Calculated properties

Q: What does ωB97X-D3(BJ) give for gaseous SbCl2(NEtMe)⁺ (doublet, cation of: dichloro(ethylmethylamido)antimony) (remark: the ion is at best metastable)?
A: The highest Hirshfeld atomic spin density on any Cl atom is 0.04 and the spin population on the NMeEt fragment from Hirshfeld analysis is 0.96.

Q: What does ωB97X-D3(BJ) give for gaseous ScCl3(py)⁺ (doublet, cation of: trichloro(pyridine)scandium)?
A: The highest Hirshfeld atomic spin density on any Cl atom is 0.50 and the py Hirshfeld spin population is 0.00.

Q: What does ωB97X-D3(BJ) give for gaseous SiCl3(hmds)⁻ (doublet, anion of: (bis(trimethylsilyl)amino)trichlorosilane)?
A: The highest Hirshfeld atomic spin density on any Cl atom is 0.18 and the Hirshfeld spin population on the bis(trimethylsilyl)amido ligand is 0.08.